Co4Ru2Ni2Si3Ge [Pm, No. 6] | r2SCAN | average nearest-neighbor distance around Ru (CN = 13): 2.609 Å | average nearest-neighbor distance around Ni (CN = 13): 2.586 Å
Pd2Pt3 (110) [I4/mmm, No. 139], 7.8 Å slab | rev-vdW-DF2 (remark: doubtful: it includes the strain energy of another functional's geometry) | E_surf: 2.1 J m-2
Ca3Au9Sn2 [C2/m], Zr substituting for Ca (18-fold site), 1 in 6 | PBEsol | density of states within about 0.4 eV of the Fermi energy: 0.410 states/eV per atom
Zn2Ca3Ge4 (010) [C2/m, No. 12], 8.4 Å slab | r2SCAN | E_surf: 0.9 J m-2
AlIn4P3Sb2 (100) [I-4m2, No. 119], 8.6 Å slab | AM05 | ionization energy: 4.5 eV
GaInNi12Mn2 [I4/mmm, No. 139] | PBEsol+DMFT | calculated electronic band gap: 0.0 eV
Zn9Zr2Y [R-3m, No. 166] | vdW-DF3-opt1 (remark: doubtful: it includes the strain energy of another functional's geometry) | enthalpy of formation: -0.3 eV/atom
In2S3 [I41/amd], Hg substituting for In (site 2 of 3), 1 in 16 | r2SCAN (remark: doubtful) | M_tot per cell: 0.230 μ_B | maximum local spin moment: 0.119 μ_B
Rh3BaB2 [P6/mmm, No. 191], Fe_Rh center, substituted fraction x = 1/18 | vdW-DF2 | density of states within about 0.4 eV of the Fermi energy: 0.328 states/eV per atom
Y8CP3Se3 [R-3m, No. 166], Lu_Y center (6-fold site), substituted fraction x = 1/16 | r2SCAN | length of lattice vector a: 7.922 Å | c: 19.82 Å | mean dopant-site bond length (CN = 6): 2.789 Å | ΔV/V (per-atom volumes): -0.578 %
LuYLa2O6 [P2_1/c, No. 14], Sr_La center, substituted fraction x = 1/8 | HISS | calculated maximum gap around the Fermi energy: 6.648 eV | calculated energy of the lowest unoccupied state relative to the highest occupied state: 0.000 eV | M_tot per cell: 1 μ_B | maximum local spin moment: 0.235 μ_B
Ni3Pd3Co (11-20) [R3m, No. 160], 6.5 Å slab | PBEsol | mean NN distance: 2.425 Å | geometric slab thickness excluding atomic radii: 5.440 Å | minimum distance between any two atoms: 2.275 Å
3R graphite (carbon) | r²SCAN+rVV10 | calculated energy of the lowest unoccupied state relative to the highest occupied state: 0.000 eV
Ca2TeCl2 [P-3m1], Se substituting for Te, 1 in 6 | r2SCAN (remark: doubtful: the cells may differ in a second way, such as a distortion that only some of them made, so their differences needn't come from the stated change) | length of lattice vector a: 4.329 Å | c: 8.952 Å | ΔV/V (per-atom volumes): 2.925 %
CoPd3 [I4/mmm], (100) surface, 5.7 Å film | LDA | work function Φ: 5.3 eV
Cu2HgSiS4 [Pmn21] | MS-B86bl | calculated maximum gap around the Fermi energy: 0.688 eV | calculated energy of the lowest unoccupied state relative to the highest occupied state: 0.688 eV